DFT results

At the LAK on r²SCAN geometries level, an In atom (bonded to 6 O; 3.33 Å from the defect) at an O vacancy holding one H (charge -1; as H on metal; the missing O was bonded to 1 In, 1 Ga and 1 Zn; nearest metals Ga at 2.0 Å, In at 2.1 Å, Zn at 2.4 Å, In at 3.2 Å and Zn at 3.5 Å) in amorphous In-Ga-Zn oxide (In:Ga:Zn = 1:1:4) (remark: such values missed their lab check, which had only other elements; a learned potential made the glass; it may ionize in a larger cell; metals trap two of the electrons, and in HSE06 such forms are almost never as stable as charge +1) shows a quadrupole coupling C_Q of ¹¹⁵In of -237 MHz.